TiNiSi (F-43m) / DFT-r2SCAN / crystal density 5.26 g/cm3 / ΔE vs. competing phases 47 meV per atom / cohesive energy 5.49 eV atom⁻¹
Bi2Mg2Te5 (P-3m1) / r2SCAN+rVV10 / crystal density 6.55 g/cm3 / ΔE vs. competing phases 18 meV per atom / cohesive energy 2.95 eV atom⁻¹
PdPtHfS6 (P3m1) / optB86b-vdW / crystal density 6.34 g/cm3 / ΔE vs. competing phases 38 meV per atom
LiMg<sub>4</sub>Sb<sub>3</sub> (R-3m) / DFT-r2SCAN / crystal density 3.63 g/cm3 / ΔE vs. competing phases 50 meV per atom / cohesive energy 2.54 eV atom⁻¹
TaRh<sub>2</sub>B<sub>2</sub> (Cc) / DFT-r2SCAN / crystal density 12.07 g/cm3 / ΔE vs. competing phases -9 meV per atom / cohesive energy 6.87 eV atom⁻¹ / DOS(E<sub>F</sub>) 0.34 per eV per atom
AgInSe2 (R-3m) / DFT-r2SCAN / crystal density 7.00 g/cm3 / ΔE vs. competing phases 66 meV per atom / cohesive energy 3.05 eV atom⁻¹; vs measured: AgInSe2 (I-42d): cohesive energy 3.122 eV per atom (mass spectrometry); AgInSe2 (chalcopyrite, I-42d): density 5.82 g/cm³ (298 K)
ordered Cd<sub>0.5</sub>Zn<sub>0.5</sub>PS<sub>3</sub> (R3) / r2SCAN+rVV10 / crystal density 3.46 g/cm3 / ΔE vs. competing phases 2 meV per atom / cohesive energy 3.39 eV atom⁻¹
Pt9Si (Cmmm) / DFT-r2SCAN / crystal density 18.91 g/cm3 / cohesive energy 5.75 eV atom⁻¹ / DOS(E<sub>F</sub>) 1.01 per eV per atom
AcGaO3 (R3m) / r2SCAN+rVV10 / crystal density 7.53 g/cm3 / ΔE vs. competing phases 332 meV per atom / cohesive energy 5.80 eV atom⁻¹
MgBe<sub>2</sub>Cl<sub>6</sub> (C2) / r2SCAN+rVV10 / crystal density 2.12 g/cm3 / cohesive energy 3.77 eV atom⁻¹
Sr<sub>2</sub>OF<sub>2</sub> (P3m1) / DFT-r2SCAN / crystal density 4.63 g/cm3 / ΔE vs. competing phases 102 meV per atom / cohesive energy 5.27 eV atom⁻¹
YCoGe<sub>2</sub> (Cmcm) / DFT-r2SCAN / crystal density 6.95 g/cm3 / ΔE vs. competing phases 3 meV per atom / cohesive energy 4.76 eV atom⁻¹ / DOS(E<sub>F</sub>) 0.44 per eV per atom